Compound, Space group, System, Functional, Ag-F distance (in the most stable configuration found) [Å]
cubic copper, "Fm3̄m, #225", "Ag-F complex formed by replacing two Cu atoms with one Ag and one F, 108-atom host supercell", r²SCAN, 2.82